Simulation summary

According to r2SCAN, a (010)-oriented surface of Pb5SSe2Te2 (C2/m) (thickness t = 6.6 Å) has an E_surf of 0.52 J/m².

According to r2SCAN, a (11-20)-oriented surface of Ba2ZnAl (R3m) (thickness t = 6.7 Å) has a work function of 2.61 eV.

According to PBEsol, the point defect Li_Al in Ta3AlC2 MAX phase (1 out of 8) (remark: doubtful) has a ΔE_sub of 1.49 eV.

According to PBEsol+DMFT, CrCo5 (Pm) has a maximum dynamically screened moment of a d shell in the paramagnetic state of 0.528 Bohr magnetons, a max. d-shell μ_inst of 2.150 Bohr magnetons and a quasiparticle mass enhancement factor m*/mb of 1.806.

According to PET-OMat-S (machine-learned potential), La4NiPdN4 (Cmmm) has an average volume per atom of 17.6 Å³ per atom.

At the r2SCAN+D3(BJ)-ATM level, the (110) surface of TiPd3Zn2 (P4/mmm) (8.1 Å film) shows a work function of 4.36 eV.

According to r2SCAN, a (001)-oriented surface of CaMgS2 (Cmcm) (thickness t = 8.2 Å) has an IP of 5.35 eV.

At the rVV10 level, a 2D sheet of Mo2SSe2Te (Cm) (2 monolayers) shows a computed lowest direct band-gap energy E_dir of 1.081 eV.

At the HSE06 level, a (10-10)-oriented surface of BaPdO3 (P63mc) (thickness t = 19.6 Å) shows a mean nearest-neighbour distance of 2.134 angstrom, a geometric slab thickness excluding atomic radii of 17.93 angstrom and a separation of the closest pair of atoms of 1.981 angstrom.

At the PBEsol level, the point defect Fe_Al (site 3 of 5) in InAl5N4P2 (Cm) (1 out of 15) shows a density of states N(E) averaged over approximately EF ± 0.4 eV of 0.120 states/eV per atom, a spin polarization ratio near the Fermi energy of -45.57 %, a net spin magnetic moment per cell of 3.873 Bohr magnetons and a maximum local spin moment of 2.992 Bohr magnetons.

At the r2SCAN level, a (010)-oriented surface of Sr2GeO4 (Fddd) (thickness t = 10.4 Å) shows a computed lowest direct band-gap energy E_dir of 3.274 eV.

According to HSE06, the point defect Cr_Mo in ZrWMo2S8 (P-6m2) (1 out of 6) has a density of states N(E) averaged over approximately EF ± 0.4 eV of 0.104 states/eV per atom.

According to PBEsol, Cs4Pb4I7Cl5 (Pm) (remark: doubtful) has a mh* (harmonic average over directions) of 1.191 m₀.

According to r2SCAN+SOC, the neutral point defect Te_i in Sc8As3Te3Se (R-3m) (30-atom cell, μi = μi(pure element)) (remark: doubtful: it includes the strain energy of another functional's geometry) has a formation enthalpy of -3.54 eV.

According to r2SCAN+D3(BJ)-ATM+SOC, RbLuPo2 (R-3m) has an average volume per atom of 38.2 Å³ per atom.

At the r2SCAN level, the point defect Zn_In (site 3 of 3) in In6As5Sb (P-4m2) (8.33% Zn doping) shows a lattice parameter a of 4.338 angstrom, a unit-cell edge length c of 18.47 angstrom, a doped-site bond distance d_avg, averaged over the 4 nearest neighbours of 2.487 angstrom and a ΔV_atom/V_atom of -2.111 %.

According to PBEsol, Ag2SiSTe2 (Cmc21) has an effective mass of electrons of 0.11 m₀.

At the PBEsol level, In2PBi (I-42d) (remark: doubtful: the k-points may have missed a band edge, or a crossing of bands) shows a computed gap between the highest occupied and lowest unoccupied levels of 0.017 eV.

According to r2SCAN, the point defect Au_Mg in MgTi2Sn (P4/mmm) (1 out of 8) has a density of states N(E) averaged over approximately EF ± 0.4 eV of 0.914 states/eV per atom.

At the PBEsol level, the (001) surface of NiAl3 (Pnma) (4.8 Å film) (remark: doubtful) shows a work function of 4.38 eV.

According to HSE06, a (110)-oriented surface of ordered Ta0.625Nb0.375 (P4/mmm) (thickness t = 9.3 Å) (remark: doubtful: it includes the strain energy of another functional's geometry) has an E_surf of 2.42 J/m².

According to LDA, a neutral Cd vacancy (next to 4 Te) in Cd3ZnS2Te2 (Pmm2) (32-atom cell) has a maximum local spin moment of 0.000 Bohr magnetons.

At the LDA level, Sc2SbSe (R-3m) shows a density of states N(E) averaged over approximately EF ± 0.2 eV of 0.494 states/eV per atom and a mean magnitude of the group velocity on the Fermi surface of 4.735 10⁵ m/s.

According to OFR2, Se substituting for Zn in ilmenite-type ZnTiO3 (R-3) (1 in 8) (remark: doubtful: it includes the strain energy of another functional's geometry) has a ΔE_sub of 4.56 eV.